Simulation summary

Formula	Symmetry	Functional	Result
CsRh2F7	#15	DFT-r2SCAN	distance between the nearest rhodium and fluorine atoms 1.90 angstrom; distance between the nearest cesium and fluorine atoms 2.85 angstrom
Ag4Cl3F2	#15	DFT-r2SCAN	distance between the nearest silver and fluorine atoms 2.20 angstrom; distance between the nearest silver and chlorine atoms 2.50 angstrom
Na3TbY2Te6	#12	r²SCAN+rVV10	distance between the nearest yttrium and tellurium atoms 3.08 angstrom; distance between the nearest terbium and tellurium atoms 3.09 angstrom; distance between the nearest sodium and tellurium atoms 3.21 angstrom
RbMnICl2	#11	r²SCAN+U+rVV10	distance between the nearest manganese and chlorine atoms 2.32 angstrom; distance between the nearest manganese and iodine atoms 2.72 angstrom; distance between the nearest rubidium and chlorine atoms 3.21 angstrom
BiNiRhO6	P42nm	r²SCAN+U	distance between the nearest rhodium and oxygen atoms 1.93 angstrom; distance between the nearest nickel and oxygen atoms 2.01 angstrom; distance between the nearest bismuth and oxygen atoms 2.10 angstrom
Na2Cd(SO4)2·4H2O	#14	DFT-r2SCAN	distance between the nearest hydrogen and oxygen atoms 0.98 angstrom; distance between the nearest sulfur and oxygen atoms 1.47 angstrom; distance between the nearest cadmium and oxygen atoms 2.27 angstrom; distance between the nearest sodium and oxygen atoms 2.35 angstrom
CrAu12Zn3	P4/mmm	DFT-r2SCAN	shortest Au–Au distance 2.86 angstrom; distance between the nearest gold and zinc atoms 2.86 angstrom; distance between the nearest chromium and gold atoms 2.87 angstrom
Sr8Rh5	#221	DFT-r2SCAN	distance between the nearest strontium and rhodium atoms 3.12 angstrom